Computed values

We ran r²SCAN shifted to the HSE06 gap on PmAlH6 (R-3m) and found that its refractive index at long wavelengths is 2.36, its electronic permittivity is 5.55, its refractive index at 589 nm is 2.49, its birefringence at long wavelengths is 0.021, its birefringence at 589 nm is 0.015 and its Abbe number is 14. When KPuVBr6 (P-31c) is calculated with HSE06, the sizes of the largest moments within atomic spheres (Pu) is 4.81 μB and the sizes of the largest moments within atomic spheres (V) is 2.60 μB. When Hg3RuF6 (P-31m) is calculated with r²SCAN, the volume is 16 Å³/atom. We ran HSE06 on BaPb2IF5 (P4/nmm) and found that its computed least direct gap is 4.17 eV, its computed band gap with spin-orbit coupling is 3.43 eV and its computed least direct gap with spin-orbit coupling is 3.61 eV.